DFT results

Task: estimate the r²SCAN+D3(BJ) result for a 2D slab of Hf2TaS3Se3 in R3 (2-layer).
Answer: average DOS within approximately ±0.2 eV of the Fermi level 0.418 states/eV per atom

Q: What does HSE12s give for a (1 0 1)-oriented surface of Sc2RuZn2 in I4/mmm (t_film = 9.4 Å) (remark: doubtful)?
A: The average DOS within approximately ±0.2 eV of the Fermi level is 0.275 states/eV per atom.

Task: estimate the DFT-PBEsol result for a (1 1 0)-oriented surface of CrIr5 in Amm2 (t_film = 4.6 Å) (remark: doubtful).
Answer: average DOS within approximately ±0.2 eV of the Fermi level 1.165 states/eV per atom, spin polarization near the Fermi level -0.89 % and max. atomic spin moment m_s 1.580 μ_B

Q: What does BEEF-vdW give for a (001) slab of La3RhSe2 (roughly 9 angstroms thick, using the ordered phase's crystallographic axes, outermost selenium atoms replaced by sulfur)?
A: The average DOS within approximately ±0.2 eV of the Fermi level is 1.127 states/eV per atom.

Q: What does PBEsol+SOC give for a (110) slab of GdCu2In (ca. 9 Å thick, outermost gadolinium exchanged for hafnium)?
A: The average DOS within approximately ±0.2 eV of the Fermi level is 0.644 states/eV per atom, the max. atomic spin moment m_s is 6.767 μ_B and the highest atom-resolved orbital moment m_L in absolute value is 0.058 μ_B.

Q: What does DFT-PBEsol give for the (100) surface of MgTaRh2 in I4/mmm (6.3 Å film)?
A: The average DOS within approximately ±0.2 eV of the Fermi level is 0.934 states/eV per atom.

Task: estimate the DFT-PBEsol result for a (0 0 1)-oriented surface of Sc3BiTe2 in Immm (t_film = 12.4 Å).
Answer: average DOS within approximately ±0.2 eV of the Fermi level 0.779 states/eV per atom

Task: estimate the DFT-HSE06 result for a (0 0 1)-oriented surface of Pt6Cu5Sb in Immm (t_film = 17.8 Å).
Answer: average DOS within approximately ±0.2 eV of the Fermi level 0.319 states/eV per atom

Q: What does MVS give for CaTaN2 in R-3m?
A: The average DOS within approximately ±0.2 eV of the Fermi level is 0.311 states/eV per atom and the average v_F is 6.125 10⁵ m/s.

Task: estimate the HISS result for a (010) slab of HfAuN (around 10 Å in thickness, indices relative to the ordered structure's axes).
Answer: average DOS within approximately ±0.2 eV of the Fermi level 0.261 states/eV per atom

Task: estimate the r²SCAN+rVV10 result for the (010) surface of TiCoNi4Al4 in Cm (8.1 Å film).
Answer: average DOS within approximately ±0.2 eV of the Fermi level 0.586 states/eV per atom

Task: estimate the DFT-HSE06 result for a (10-10)-oriented surface of MgLaIr2Ge2 in P-3m1 (t_film = 3.7 Å).
Answer: average DOS within approximately ±0.2 eV of the Fermi level 0.362 states/eV per atom

Q: What does DFT (LDA) give for NiCu2Al in R3m?
A: The average DOS within approximately ±0.2 eV of the Fermi level is 0.437 states/eV per atom and the average v_F is 5.504 10⁵ m/s.

Task: estimate the DFT-PBEsol result for a (110) slab of Mg4In3Ga2 (roughly 8 angstroms thick, using the ordered phase's crystallographic axes, outermost indium atoms replaced by aluminum).
Answer: average DOS within approximately ±0.2 eV of the Fermi level 0.324 states/eV per atom

Task: estimate the r²SCAN+SOC result for a (0 0 1)-oriented surface of TaSn in P213 (t_film = 10.8 Å).
Answer: average DOS within approximately ±0.2 eV of the Fermi level 0.447 states/eV per atom

Task: estimate the DFT (LDA) result for a (1 1 0)-oriented surface of VW2GeSi5 in I4mm (t_film = 9.0 Å).
Answer: average DOS within approximately ±0.2 eV of the Fermi level 0.637 states/eV per atom

Q: What does DFT-HSE06 give for a (0 1 0)-oriented surface of Sc6SiS5 in C2/m (t_film = 11.0 Å)?
A: The average DOS within approximately ±0.2 eV of the Fermi level is 0.400 states/eV per atom.

Q: What does DFT-PBEsol give for Co4PtNi3 in R3m?
A: The average DOS within approximately ±0.2 eV of the Fermi level is 1.150 states/eV per atom, the spin polarization near the Fermi level is -71.82 % and the max. atomic spin moment m_s is 1.769 μ_B.

Q: What does DFT-HSE06 give for the (100) surface of Cu2GeSeTe2 in Imm2 (8.5 Å film) (remark: doubtful)?
A: The average DOS within approximately ±0.2 eV of the Fermi level is 0.093 states/eV per atom.

Q: What does rev-vdW-DF2 give for LaPtGe3 in P2/m (remark: doubtful)?
A: The average DOS within approximately ±0.2 eV of the Fermi level is 0.334 states/eV per atom.

Q: What does DFT-PBEsol give for a (1 1 0)-oriented surface of ScNiAl4 in P21/m (t_film = 3.8 Å) (remark: doubtful)?
A: The average DOS within approximately ±0.2 eV of the Fermi level is 0.690 states/eV per atom.

Q: What does DFT-PBEsol give for Ir4RhAl5 in P4/mmm?
A: The average DOS within approximately ±0.2 eV of the Fermi level is 0.241 states/eV per atom, the shear modulus (VRH average) is 117.4 GPa, the aggregate Young's modulus Y (VRH) is 303.0 GPa, the elastic stiffness constant C11 is 369.5 GPa, the elastic stiffness constant C12 is 177.5 GPa and the elastic stiffness constant C13 is 174.6 GPa.

Q: What does DFT-r2SCAN give for a (1 0 0)-oriented surface of CaPd4Bi2 in P42/mnm (t_film = 12.0 Å)?
A: The average DOS within approximately ±0.2 eV of the Fermi level is 0.591 states/eV per atom.

Task: estimate the GAM result for CoPt2 in I4/mmm.
Answer: average DOS within approximately ±0.2 eV of the Fermi level 0.891 states/eV per atom, average v_F 4.326 10⁵ m/s, spin polarization near the Fermi level -61.39 % and max. atomic spin moment m_s 2.137 μ_B

Q: What does DFT-r2SCAN give for a (10-10) slab of Rh2In2Sn (roughly 8 angstroms thick, using the ordered phase's crystallographic axes, outermost indium atoms replaced by aluminum) (remark: doubtful)?
A: The average DOS within approximately ±0.2 eV of the Fermi level is 0.470 states/eV per atom.

Task: estimate the DFT-HSE06 result for a (1 0 0)-oriented surface of ZrNiSi in Imm2 (t_film = 7.8 Å).
Answer: average DOS within approximately ±0.2 eV of the Fermi level 0.598 states/eV per atom

Task: estimate the DFT-r2SCAN result for a (0001)-oriented surface of CrRu3 in P63/mmc (t_film = 8.4 Å).
Answer: average DOS within approximately ±0.2 eV of the Fermi level 1.045 states/eV per atom

Q: What does DFT-r2SCAN give for the (11-20) surface of Sc4Ir3Ag in R-3m (9.1 Å film)?
A: The average DOS within approximately ±0.2 eV of the Fermi level is 0.587 states/eV per atom.

Task: estimate the r²SCAN+rVV10 result for a (1 1 0)-oriented surface of Hf3Fe2Cu in P4/mmm (t_film = 4.4 Å) (remark: doubtful).
Answer: average DOS within approximately ±0.2 eV of the Fermi level 0.781 states/eV per atom

Q: What does DFT-r2SCAN give for a (0 0 1)-oriented surface of Fe3Si4 in C2/m (t_film = 8.9 Å)?
A: The average DOS within approximately ±0.2 eV of the Fermi level is 0.508 states/eV per atom, the spin polarization near the Fermi level is -23.64 % and the max. atomic spin moment m_s is 2.167 μ_B.

Q: What does TM give for a (10-10) slab of MgLaPd2Ge2 (roughly 8 angstroms thick, using the ordered phase's crystallographic axes, outermost palladium atoms replaced by platinum)?
A: The average DOS within approximately ±0.2 eV of the Fermi level is 0.442 states/eV per atom.

Task: estimate the rev-vdW-DF2 result for a (0 1 0)-oriented surface of Sr2Ag2Ge in C2/c (t_film = 6.0 Å).
Answer: average DOS within approximately ±0.2 eV of the Fermi level 0.698 states/eV per atom